* O vacancy with 2 added F atoms near the amorphous HfO$_{2}$/amorphous In$_{3}$GaZn$_{2}$O$_{8}$ interface, 2.9 Å into the amorphous In3GaZn2O8 from interface 1: HSE (remark: one site in one model; includes a wider rearrangement of the stack; a lower structure may be missing; not checked against measurements) E$_{b}$ (positive = bound) vs. 2 isolated interstitial F atoms 5.4 Å into a-In$_{3}$GaZn$_{2}$O$_{8}$, E$_{F}$ at the VBM of a-In$_{3}$GaZn$_{2}$O$_{8}$ -2.40 eV, interstitial-F binding energy (positive if bound) relative to 2 separate F_i 5.4 Å into amorphous In$_{3}$GaZn$_{2}$O$_{8}$, Fermi energy at the a-In$_{3}$GaZn$_{2}$O$_{8}$ gap center 2.13 eV, binding energy (positive if bound) relative to 2 separate atoms of interstitial F 5.4 Å into the amorphous In$_{3}$GaZn$_{2}$O$_{8}$, Fermi level at the CBM of amorphous In$_{3}$GaZn$_{2}$O$_{8}$ 3.18 eV